{"compound": "CaTiGe2O7", "space_group": "C2", "system": "P substituting for O (site 2 of 4), 1 in 21", "method": "DD-r²SCANH", "theoretical max. energy gap near E_F [eV]": 3.265, "theoretical energy gap between occupied and unoccupied states [eV]": 3.265, "net magnetic moment of the simulation cell (spin only) [Bohr magnetons]": 1, "max. atomic spin moment m_s [Bohr magnetons]": 0.403}
{"compound": "ScZnGaO4", "space_group": "R3m", "system": "neutral Zn vacancy, 28-atom cell", "method": "r²SCAN", "theoretical max. energy gap near E_F [eV]": 2.687, "theoretical energy gap between occupied and unoccupied states [eV]": 0.452}
{"compound": "YScTa₂O₈", "space_group": "C2, monoclinic", "system": "S_O (site 4 of 4), 1 of 16 replaced", "method": "HSE06", "theoretical max. energy gap near E_F [eV]": 4.301, "theoretical energy gap between occupied and unoccupied states [eV]": 4.301}
{"compound": "ScIn₂Al₃N₆", "space_group": "Cm, monoclinic", "method": "HSE06", "theoretical max. energy gap near E_F [eV]": 2.907, "theoretical energy gap between occupied and unoccupied states [eV]": 2.907}
{"compound": "CsSnF2Br", "space_group": "Cm", "method": "HSE06", "theoretical max. energy gap near E_F [eV]": 3.780, "theoretical energy gap between occupied and unoccupied states [eV]": 3.780}
{"compound": "MgCu₂SiSTe₃", "space_group": "Cm, monoclinic", "system": "Sb_Te (site 1 of 2), 1 of 12 replaced", "method": "HSE06", "theoretical max. energy gap near E_F [eV]": 1.464, "theoretical energy gap between occupied and unoccupied states [eV]": 0.000}
{"compound": "Ba3SiO5", "space_group": "I4/mcm", "system": "Sc substituting for Ba (10-fold site), 1 in 12", "method": "HSEsol", "theoretical max. energy gap near E_F [eV]": 3.673, "theoretical energy gap between occupied and unoccupied states [eV]": 1.171, "net magnetic moment of the simulation cell (spin only) [Bohr magnetons]": 1, "max. atomic spin moment m_s [Bohr magnetons]": 0.067}
{"compound": "Ge5Si7", "space_group": "Pmm2", "method": "DD-RSH-CAM", "theoretical max. energy gap near E_F [eV]": 0.948, "theoretical energy gap between occupied and unoccupied states [eV]": 0.948}